First-principles data

[hybrid DFT (HSE06)] orthorhombic hafnia in No. 29, Si_Hf-Mg_Hf pair, charge -1, spin 1/2, about C1 symmetry, nucleus: O with 1 Si at 1.89 Å and 2 Hf at 2.09 to 2.21 Å, 2.19 Å from the atom with the most spin (remark: this charge is never the stable one; the electron may be partly the host's own): isotropic hyperfine interaction with the oxygen-17 nucleus = -56.0 MHz, anisotropic ¹⁷O hyperfine coupling constant b (A∥ = a + 2b) = -41.2 MHz, oxygen-17 quadrupole coupling constant (QCC) = -3.13 MHz, ηQ = 0.51, net spin within the atom's Voronoi cell = 0.241 electrons, Ns↑ − Ns↓ in the atom's PAW sphere = 0.008 electrons